Computed values

A neutral Pt vacancy (next to 4 Mg and 5 Sc) in MgSc3Pt2 (Pmc21) (24-atom cell) was studied in r2SCAN, where its density of states N(E) averaged over approximately E_F ± 0.4 eV equals 0.847 states/eV per atom.
Within HSE06, a neutral v_Sb center in Zr₄Sb₂AsP (P3̄m1) (32-atom simulation cell) is found to have a density of states N(E) averaged over approximately E_F ± 0.4 eV of 0.321 states/eV per atom.
Ti₇TaC₄ (R3m) was studied in HSEsol, where its density of states N(E) averaged over approximately E_F ± 0.4 eV equals 0.396 states/eV per atom.
Within LDA, a neutral v_Si center (site 3 of 5) in SnSi₅C₂Ge₄ (P1) (24-atom simulation cell) is found to have a density of states N(E) averaged over approximately E_F ± 0.4 eV of 0.172 states/eV per atom.
Within HSE06, a neutral v_Au center in La₂Rh₃Au (R3̄m) (24-atom simulation cell) is found to have a density of states N(E) averaged over approximately E_F ± 0.4 eV of 0.520 states/eV per atom.
Within r2SCAN, a neutral v_Zr center (17-fold site) in Zr₅Ge₃O (P6₃/mcm) (36-atom simulation cell) is found to have a density of states N(E) averaged over approximately E_F ± 0.4 eV of 0.405 states/eV per atom.
Within LAK, Nb₂Cr₃Si (R3̄m) is found to have a density of states N(E) averaged over approximately E_F ± 0.4 eV of 0.517 states/eV per atom.
A two-dimensional crystal of Nb₂CSSe was studied in r2SCAN+rVV10+SOC, where its density of states N(E) averaged over approximately E_F ± 0.4 eV equals 0.259 states/eV per atom.